At the RPBE level, N on B's site next to interstitial H in h-BN (P63/mmc) (at the measured lattice, charge 0, Cs symmetry) shows a bond length H-N (at the defect) of 1.009 Å, a distance H···N (to the nearest acceptor that the defect's H faces) of 2.037 Å and a mean distance from N to 2 N neighbours (for the defect's N) of 1.418 Å.